Calculated properties

ordered GaP₀.₈Sb₀.₂ (I4̄m2) was studied in GW (G₀W₀@r2SCAN), where its computed band gap equals 1.56 eV.

Y2Sc2Se3S (Pm) was studied in SCAN (remark: doubtful: it includes the strain energy of another functional's geometry), where its energy of mixing from YScSe2 and YScS2 in the R3m structure equals -14.82 meV/atom.